1. Ti2Pd2Ag, (100) film, about 15 Å thick (on the ordered crystal's own axes), with Au for the outermost Pd: DFT-HSE06 near-Fermi-level density of states (DOS, window half-width ≈ 0.2 eV) 0.477 states/eV per atom, spin polarization near E_F 6.82 %, maximum spin magnetic moment on a single atom 1.334 μB
2. Fe5 Pd2 Pt5 (C2/m), (100)-oriented surface, film thickness 12.1 Å: DFT-PBEsol near-Fermi-level density of states (DOS, window half-width ≈ 0.2 eV) 0.931 states/eV per atom, spin polarization near E_F -43.24 %, maximum spin magnetic moment on a single atom 3.127 μB
3. V4SbSe8 (F-43m), (001) surface, 15.3 Å film: DFT-r2SCAN near-Fermi-level density of states (DOS, window half-width ≈ 0.2 eV) 0.384 states/eV per atom, spin polarization near E_F 70.11 %, maximum spin magnetic moment on a single atom 2.058 μB
4. Ba3 Pd2 Zn4 (C2/m), (001)-oriented surface, film thickness 8.8 Å: DFT (LDA) (remark: doubtful) near-Fermi-level density of states (DOS, window half-width ≈ 0.2 eV) 0.625 states/eV per atom
5. Pt1 Sb1 Se1 (Pmn21): BEEF-vdW near-Fermi-level density of states (DOS, window half-width ≈ 0.2 eV) 0.501 states/eV per atom
6. Cu2 In1 Lu2 (P4/mbm), (100)-oriented surface, film thickness 10.9 Å: BEEF-vdW near-Fermi-level density of states (DOS, window half-width ≈ 0.2 eV) 0.775 states/eV per atom
7. Ag2 Pd1 (Pnma), (001)-oriented surface, film thickness 4.5 Å: HISS (remark: doubtful) near-Fermi-level density of states (DOS, window half-width ≈ 0.2 eV) 0.268 states/eV per atom
8. ordered CoIn0.2Al0.8 (P4/mmm), (110)-oriented surface, film thickness 4.0 Å: DFT-PBEsol near-Fermi-level density of states (DOS, window half-width ≈ 0.2 eV) 1.319 states/eV per atom, spin polarization near E_F -60.84 %, maximum spin magnetic moment on a single atom 1.359 μB
9. Hf1 Sn1 Zr1 (Pnma), (010)-oriented surface, film thickness 9.6 Å: GAM near-Fermi-level density of states (DOS, window half-width ≈ 0.2 eV) 1.240 states/eV per atom
10. VCoSi (P63mc): optB88-vdW near-Fermi-level density of states (DOS, window half-width ≈ 0.2 eV) 0.309 states/eV per atom
11. Mo3 V8 (C2/m), (110)-oriented surface, film thickness 7.9 Å: rMS-RPBEl near-Fermi-level density of states (DOS, window half-width ≈ 0.2 eV) 1.132 states/eV per atom
12. In3Cu2Co2Sb3 (P3m1), (11-20) surface, 4.1 Å film: DFT (LDA) near-Fermi-level density of states (DOS, window half-width ≈ 0.2 eV) 0.768 states/eV per atom
13. Pd2 Sc3 (P4/mbm), (100)-oriented surface, film thickness 10.9 Å: DFT-r2SCAN near-Fermi-level density of states (DOS, window half-width ≈ 0.2 eV) 1.029 states/eV per atom
14. Cu2 In1 Pd3 (Cmmm), (010)-oriented surface, film thickness 6.2 Å: DFT-PBEsol near-Fermi-level density of states (DOS, window half-width ≈ 0.2 eV) 0.326 states/eV per atom
15. S3 Se3 Ta1 W2 (Cm), 2D sheet, 1-layer slab: HSE06+D3(BJ) near-Fermi-level density of states (DOS, window half-width ≈ 0.2 eV) 0.238 states/eV per atom
16. Ag2 Cu1 Mg1, slab model of the (110) surface, ≈11 Å thick, Ag → Cd substitution at the outermost Ag sites: DFT-PBEsol near-Fermi-level density of states (DOS, window half-width ≈ 0.2 eV) 0.368 states/eV per atom
17. Co2 Sn1 Zr2 (Cmmm), (100)-oriented surface, film thickness 5.8 Å: DFT-PBEsol near-Fermi-level density of states (DOS, window half-width ≈ 0.2 eV) 0.927 states/eV per atom
18. Al2 Au1 Ti3 (Cmmm), (010)-oriented surface, film thickness 11.7 Å: BLYP near-Fermi-level density of states (DOS, window half-width ≈ 0.2 eV) 1.256 states/eV per atom
19. YNbSi (P4/nmm): r²SCAN+SOC near-Fermi-level density of states (DOS, window half-width ≈ 0.2 eV) 0.989 states/eV per atom
20. C2 Hf2 N1 Zr1 (P-3m1): r²SCAN+SOC near-Fermi-level density of states (DOS, window half-width ≈ 0.2 eV) 0.153 states/eV per atom
21. Cu3Sn, (111) film, about 9 Å thick: DFT-PBEsol near-Fermi-level density of states (DOS, window half-width ≈ 0.2 eV) 0.437 states/eV per atom
22. MnNi3Ga2 (P-3m1): DFT-r2SCAN near-Fermi-level density of states (DOS, window half-width ≈ 0.2 eV) 0.588 states/eV per atom, spin polarization near E_F -29.29 %, modulus of rigidity (Hill average) 41.68 GPa, isotropic Young's modulus in the Voigt–Reuss–Hill (VRH) scheme 115.2 GPa, second-order elastic constant C11 277.9 GPa, second-order elastic constant C12 129.5 GPa
23. Mo1 Ta1 V1 (P4/nmm), (100)-oriented surface, film thickness 6.2 Å: DFT-r2SCAN near-Fermi-level density of states (DOS, window half-width ≈ 0.2 eV) 0.885 states/eV per atom
24. Co1 Fe1 Ni2 (P-3m1), (10-10)-oriented surface, film thickness 6.4 Å: DFT-PBEsol near-Fermi-level density of states (DOS, window half-width ≈ 0.2 eV) 1.087 states/eV per atom, spin polarization near E_F -72.39 %, maximum spin magnetic moment on a single atom 2.764 μB
25. ReFeP (Pnma), (010) surface, 5.6 Å film: TM near-Fermi-level density of states (DOS, window half-width ≈ 0.2 eV) 0.867 states/eV per atom, spin polarization near E_F -16.50 %, maximum spin magnetic moment on a single atom 1.630 μB
26. Ga1 In2 Mg3 (Cmmm), (010)-oriented surface, film thickness 20.4 Å: r²SCAN+SOC near-Fermi-level density of states (DOS, window half-width ≈ 0.2 eV) 0.389 states/eV per atom
27. C1 Hf2 Se1 (R3m), (11-20)-oriented surface, film thickness 5.1 Å: DFT-PBEsol near-Fermi-level density of states (DOS, window half-width ≈ 0.2 eV) 0.540 states/eV per atom
28. As1 Ba1 F1 (C2/m), (010)-oriented surface, film thickness 4.5 Å: DFT-PBEsol (remark: doubtful) near-Fermi-level density of states (DOS, window half-width ≈ 0.2 eV) 0.345 states/eV per atom
29. Au5 Cu4, slab model of the (001) surface, ≈7 Å thick, Au → Ag substitution at the outermost Au sites: SOGGA near-Fermi-level density of states (DOS, window half-width ≈ 0.2 eV) 0.267 states/eV per atom
30. TiPdAu2 (Pmmn): DFT-PBEsol near-Fermi-level density of states (DOS, window half-width ≈ 0.2 eV) 0.625 states/eV per atom
31. Ag1 Al4 Ge2 Y1 (R-3m), (10-10)-oriented surface, film thickness 4.9 Å: DFT-r2SCAN near-Fermi-level density of states (DOS, window half-width ≈ 0.2 eV) 0.582 states/eV per atom
32. C4 Nb3 W1 (R-3m): r²SCAN+SOC near-Fermi-level density of states (DOS, window half-width ≈ 0.2 eV) 0.357 states/eV per atom